formula  symmetry  case  method  remark  result
diamond-cubic Ge  Fd-3m  Rh on Ge's site, at the measured lattice, charge -1, atom: Ge with 1 Rh at 2.34 Å and 3 Ge at 2.47 to 2.49 Å, 2.3 Å from the defect  DFT-r2SCAN  -  Ge Bader charge q (ground state) 0.22 e; defect-induced change in the Bader charge on germanium 0.22 e
a-Ga2O3:H_i  -  180-atom cell, configuration 7, Fermi energy at the conduction band edge, ½H2 reference  HSE06 (relaxed in HSE06)  a learned potential made the glass; not checked against measurements; includes a lasting rearrangement of the glass  E_form at the most stable site (OH beside 2 trapped e⁻, q = -1) -0.55 eV
gaseous Nb(NH2)⁺  -  quartet, cation of: amidoniobium  ωB97X-D3(BJ)  -  mode 1 harmonic frequency (6 modes sorted low to high) 488 cm^-1; mode 2 harmonic frequency (6 modes sorted low to high) 686 cm^-1; mode 3 harmonic frequency (6 modes sorted low to high) 731 cm^-1; mode 4 harmonic frequency (6 modes sorted low to high) 1586 cm^-1; mode 5 harmonic frequency (6 modes sorted low to high) 3496 cm^-1; mode 6 harmonic frequency (6 modes sorted low to high) 3572 cm^-1
otherwise H-passivated Si(001)-(2×1) surface  -  band of the antisymmetric Ge-H stretch of GeH3 bonded to Ge (mixed with the antisymmetric Ge-H stretch of GeH3 bonded to Si; 2 modes per cell) at the reacting site after the step Ge2H6(g) → GeH3* + GeH3* (at neighbouring atoms of two dimers in one row (bare Si and bare Ge)), supercell cross-section 2.4 nm²  rev-vdW-DF2  the product may have lower forms  mean length of the bonds involved in the stretch 1.542 Å
the aqueous equilibrium [VOCl2(OH)(H2O)2] ⇌ [VO2Cl2]⁻ + 2 H2O + H⁺  -  -  r2SCAN-D4/SMD//B3LYP-D4 with no outer waters and a literature proton hydration energy  the same calculation in ωB97M-V/SMD missed its lab check; the method's mean absolute error on like measurements is 4.0 log units  pKa value at 25 °C -7.2
CuAl  C2/m  randomly placed Al vacancies, 3.0 per 100 lattice sites, or 6% of the Al sites, atoms at rest, averaged over directions  LDA + Kubo-Greenwood on PBEsol geometries  not checked against measurements  ρ0 22.4 μΩ-cm; concentration-normalised residual resistivity of the defects 7.5 μΩ cm per % of sites
gaseous HfCl3(OtBu)⁻  -  doublet, anion of: (tert-butoxo)trichlorohafnium  ωB97X-D3(BJ)  -  energy of zero-point vibrations 3.498 eV
aqueous-phase reaction with reactants H3PO4 + Si(OH)3(OBF(OH)) and products P(O)(OH)2(OBF(OH)) + Si(OH)4  -  un-ionized molecules at 1 M in pure water, without explicit solvation  PBE0-D3(BJ)/SMD//B3LYP-D4  checked against only a few measurements  Gibbs free energy of reaction at 25 °C 7.7 kJ/mol
the reaction CH3CCH3* → CH3CCH2* + H* on N/Ti-terminated TiN(100)  -  -  r2SCAN+rVV10//rev-vdW-DF2  the same calculation in rev-vdW-DF2 missed its lab check  transition-state energy relative to the adsorbed reactant 1.05 eV
amorphous In-Ga oxide (In:Ga = 3:1)  -  In atom (bonded to 4 O; to 5 O without the defect; 2.59 Å from the defect) at an O vacancy (charge +2; the missing O was bonded to 2 In and 1 Ga; nearest metals In at 2.5 Å, In at 2.6 Å, Ga at 2.9 Å, Ga at 3.1 Å and In at 3.5 Å)  DFT-r2SCAN  such values missed their lab check, which had only other elements; a learned potential made the glass  nuclear quadrupole interaction constant C_Q(¹¹⁵In) 232 MHz; EFG asymmetry parameter η 0.88
dissociation of OsO3F into OsO3 and F in the gas phase  -  -  PBE0-D3(BJ)//ωB97X-D3(BJ)  not checked against measurements  BDE at 0 K 2.77 eV
amorphous Ga-Zn oxide (Ga:Zn = 2:1)  -  O atom (bonded to 2 Ga and 1 Zn; 3.80 Å from the defect) at an O vacancy (charge 0; the missing O was bonded to 3 Ga; nearest metals Ga at 1.4 Å, Ga at 1.6 Å, Ga at 2.3 Å, Ga at 3.4 Å and Zn at 3.4 Å)  DFT-r2SCAN  such values missed their lab check; a learned potential made the glass  C_Q (e²qQ/h) of ¹⁷O 5.16 MHz; EFG asymmetry parameter η 0.42
a single Cu adatom on bare GaN(10-10)  -  unreacted with the surface  HSE06+D3(BJ)//r2SCAN+rVV10  the same calculation in r2SCAN+rVV10 missed its lab check  energy released on adsorbing a free atom from vacuum (positive if exothermic) 2.15 eV
alpha-As2Se3  -  Sb replacing Se, 4e site, 2-fold As coordination, ⟨d⟩ = 2.45 Å  G0W0@r2SCAN + r2SCAN+rVV10 relaxation energies  not converged with the cell's size; not checked against measurements  (0/+) CTL above the VBM 0.61 eV; (-/0) CTL above the VBM 1.11 eV
gaseous MoI  -  name: molybdenum monoiodide  ωB97M-V//ωB97X-D3(BJ)  not checked against measurements  adiabatic electron affinity EA_ad 1.38 eV
Hf/1H-MoS2 free-standing monolayer with a four-S vacancy cluster made of two adjacent empty columns (one Hf atom)  -  at the first-order saddle point of the penetration path  r2SCAN+rVV10  -  perpendicular distance from the mid-plane of the sheet 0.42 Å; net atomic charge of Hf from Bader analysis 1.54 e; Hf magnetic moment (Hirshfeld) 0.15 μ_B; net spin moment 0 μ_B; minimum Hf–Mo separation 2.44 Å; minimum Hf–S separation 2.57 Å
a parallel bilayer of PtSe2 on HfS2 midway between AbC AbC and AbC BcA stacking  -  sites lettered from the bottom, anions in capitals, strained to a common lattice  DFT (LDA)  not checked against measurements  ΔE_stack vs. AbC AbC 30.75 meV per unit cell; van der Waals gap (distance between facing atomic planes) 2.986 Å; dipole potential step (upper vacuum relative to lower vacuum) 56.5 mV
hydroxyl-covered α-Al2O3(0001) surface bearing 15.3 bridging OH groups nm⁻²  -  reaction O-H* + Si(OEt)4 → O-Si(OEt)3* + EtOH (first ligand exchange), periodic surface cell, 1.37 nm²  RPBE//r2SCAN+rVV10  not checked against measurements  binding energy before reaction (negative if bound) 0.36 eV; energy change on going from the separated reactants to the separated products 0.52 eV; energy of the separated products relative to the separated reactants, at the best site found 0.40 eV; E(adsorbed products) − E(separated reactants), before desorption 0.54 eV; desorption energy of the volatile product -0.01 eV
gas-phase reaction [InCl2(NEt2)]2 → 2 InCl2(NEt2)  -  -  CCSD(T)//PBE0-D3(BJ)  not checked against measurements  ΔH_298K of dissociation 264.3 kJ/mol
yttrium-doped wurtzite Al0.67Sc0.33N (16.7% of cation sites)  -  (0001)-oriented film at +1% biaxial strain, single Al24Sc16Y8N48 special quasirandom structure  r2SCAN+rVV10  not checked against measurements  a lattice parameter 3.438 Å; lattice constant c 4.928 Å
a shorted capacitor of polar (Pca21) Hf0.5Zr0.5O2 (001) between Ta(001) electrodes  -  8 cation planes thick, ordered alloy, bcc Ta strained to fit the film, abrupt single-domain model, polarization counted from cubic fluorite  RPBE on r2SCAN+rVV10 geometries  the same calculation in HSE06 missed its lab check  n-type Schottky barrier with polarisation pointing away from the interface 1.19 eV; φBn at the interface where P points from the film into the electrode 0.89 eV; hole SBH at the interface on the tail side of the polarization vector 2.95 eV; Schottky barrier for holes ΦBp (P toward the contact) 3.25 eV
aqueous-phase oxidation by the HO2⁻ anion of the Si-Si bond in Si(OH)2-Si on a silicon (100) surface modeled by an edge of a ten-atom silicon cage with H termination  -  multistep oxidation in 1 M etchant with 3 extra explicit solvent waters  ωB97M-V/C-PCM//B3LYP-D4  this method missed its lab check  ΔG of the reactant complex vs. separated reactants (25 °C) -22.4 kJ/mol; Gibbs free energy change at 25 °C from the separated reactants to transition state 1 (Si-O bond-forming step) 12.9 kJ/mol; Gibbs free energy change for forming the intermediate adduct from the separated reactants at 25 °C -12.0 kJ/mol; ΔG(TS2) vs. separated reactants (Si–O formation, Si–Si and O–O scission, H transfer, 25 °C) -6.1 kJ/mol; Gibbs free energy of the product complex relative to the separated reactants at 25 °C -539.0 kJ/mol
AlH2(CH2CHCH2)* → AlH2* + CH2CHCH2* on Al/Ir-terminated IrAl(110)  -  -  rev-vdW-DF2  the barrier may be far too high, as the path may not begin at the reactant's lowest pose; an earlier saddle may be higher  Al–C distance in the transition state, breaking bond 3.52 Å; absolute value of the transition-state imaginary frequency, frozen slab 106 cm^-1; net charge on the adsorbate at the saddle point (Bader partitioning) -0.07 e; ZPE(TS) − ZPE(reactant state) -0.02 eV
NH2NH* on Ir(111) at an acac precoverage of 1.9 nm⁻²  -  1.61 nm² cell, acac: acetylacetonate  r2SCAN+rVV10//rev-vdW-DF2  the same calculation in rev-vdW-DF2 missed its lab check on clean surfaces  E_f (vs. NH3(g), H2(g)) 0.64 eV